{"compound": "VWZr2C4", "space_group": "R-3m", "system": "on the lattice of VWTi2C4", "method": "LDA (VWN)", "density of states within about 0.2 eV of the Fermi energy [states/eV per atom]": 0.336}
{"compound": "Sc3CuPd", "space_group": "P2/m", "method": "DFT (r2SCAN)", "density of states within about 0.2 eV of the Fermi energy [states/eV per atom]": 0.849}
{"compound": "Fe6GaGe", "space_group": "P4/mmm", "method": "WC", "density of states within about 0.2 eV of the Fermi energy [states/eV per atom]": 0.482, "degree of spin polarisation around E_F [%]": -64.82, "largest atomic spin magnetic moment [μB]": 2.336}
{"compound": "CsCl-type CoSi", "space_group": "Pm-3m", "system": "+1.6% uniaxial strain along [001]", "method": "DFT-LDA", "density of states within about 0.2 eV of the Fermi energy [states/eV per atom]": 0.948, "average v_F [10⁵ m/s]": 2.667, "degree of spin polarisation around E_F [%]": -37.47, "largest atomic spin magnetic moment [μB]": 0.316}
{"compound": "PdAgBr6", "space_group": "C2/m", "system": "(001) in-plane biaxial strain of +1.5%", "method": "rev-vdW-DF2", "density of states within about 0.2 eV of the Fermi energy [states/eV per atom]": 0.357}
{"compound": "MnAu2Ag6", "space_group": "P-1", "system": "uniaxial [100] strain of -1%", "method": "v2-sregTM", "density of states within about 0.2 eV of the Fermi energy [states/eV per atom]": 0.340, "degree of spin polarisation around E_F [%]": -17.77, "largest atomic spin magnetic moment [μB]": 4.028}
{"compound": "B4N3As", "space_group": "Amm2", "method": "DFT-LDA", "density of states within about 0.2 eV of the Fermi energy [states/eV per atom]": 0.032}
{"compound": "Y4Co3Zn", "space_group": "Pmm2", "method": "WC", "density of states within about 0.2 eV of the Fermi energy [states/eV per atom]": 1.043, "degree of spin polarisation around E_F [%]": -23.65, "largest atomic spin magnetic moment [μB]": 0.694}
{"compound": "TiGa7", "space_group": "Fm-3m", "system": "(001) in-plane biaxial strain of +1%", "method": "hybrid DFT (HSE06)", "density of states within about 0.2 eV of the Fermi energy [states/eV per atom]": 0.493, "E(ε) − E(0) [meV/atom]": 1.142, "direction-averaged in-plane stress σ_ip (positive for tension) [GPa]": 1.061}
{"compound": "Ca2Pd6Ga", "space_group": "C2/m", "system": "uniaxial [100] strain of -1%", "method": "DFT (r2SCAN)", "density of states within about 0.2 eV of the Fermi energy [states/eV per atom]": 0.331, "E(ε) − E(0) [meV/atom]": 0.611, "uniaxial stress σ (positive in tension) [GPa]": -1.103}
{"compound": "RePd5", "space_group": "Cmmm", "method": "hybrid DFT (HSE06)", "density of states within about 0.2 eV of the Fermi energy [states/eV per atom]": 0.620}
{"compound": "Pt3In", "space_group": "I4/mmm", "system": "+0.8% uniaxial strain along [110]", "method": "HSE03", "density of states within about 0.2 eV of the Fermi energy [states/eV per atom]": 0.628, "average v_F [10⁵ m/s]": 4.612, "E(ε) − E(0) [meV/atom]": 0.434, "uniaxial stress σ (positive in tension) [GPa]": 0.899}